{"compound": "Sn2YZn", "space_group": "I4/mmm", "method": "HSE06", "remark": "without LO-TO splitting", "maximum zone-center phonon frequency (no LO-TO splitting) [cm-1]": 179}
{"compound": "CaIr2SiGe", "space_group": "I4mm", "method": "HSE12s", "remark": "without LO-TO splitting", "maximum zone-center phonon frequency (no LO-TO splitting) [cm-1]": 413}
{"compound": "PdGe", "space_group": "P2_13", "system": "lattice parameters set to NiGe values", "method": "PBEsol", "remark": "without LO-TO splitting", "maximum zone-center phonon frequency (no LO-TO splitting) [cm-1]": 294}
{"compound": "Ca3PN3", "space_group": "P4/mmm", "system": "on the lattice of Ca3BN3", "method": "PET-MAD-S 1.6 (machine-learned potential)", "remark": "without LO-TO splitting", "maximum zone-center phonon frequency (no LO-TO splitting) [cm-1]": 1028}
{"compound": "Mn3Ge", "space_group": "Fm-3m", "method": "HISS", "remark": "without LO-TO splitting", "maximum zone-center phonon frequency (no LO-TO splitting) [cm-1]": 214}
{"compound": "hexagonal CdSe", "system": "+1% (10-10) biaxial strain", "method": "Stillinger-Weber (force field)", "remark": "without LO-TO splitting", "maximum zone-center phonon frequency (no LO-TO splitting) [cm-1]": 257}
{"compound": "BiMg2N", "space_group": "R-3m", "method": "PBEsol", "remark": "without LO-TO splitting", "maximum zone-center phonon frequency (no LO-TO splitting) [cm-1]": 451}
{"compound": "SrAg5", "space_group": "P6/mmm", "method": "HSE06", "remark": "without LO-TO splitting", "maximum zone-center phonon frequency (no LO-TO splitting) [cm-1]": 172}
{"compound": "GaCl2I", "space_group": "C2/m", "system": "at 6 GPa", "method": "rVV10", "remark": "doubtful: it relaxed to a cell whose proportions differ from the given one's by over 8%; without LO-TO splitting", "maximum zone-center phonon frequency (no LO-TO splitting) [cm-1]": 402}
{"compound": "Au5Ti", "space_group": "Cmmm", "method": "r2SCAN", "remark": "without LO-TO splitting", "maximum zone-center phonon frequency (no LO-TO splitting) [cm-1]": 203}
{"compound": "TaWPd2", "space_group": "P4mm", "method": "HSE06", "remark": "without LO-TO splitting", "maximum zone-center phonon frequency (no LO-TO splitting) [cm-1]": 192}
{"compound": "NbZr3O8", "space_group": "P-43m", "method": "PBEsol", "remark": "without LO-TO splitting", "maximum zone-center phonon frequency (no LO-TO splitting) [cm-1]": 650}